Simulation summary

## UNi2P2 (I4/mmm)
r²SCAN results
bulk modulus: 134 GPa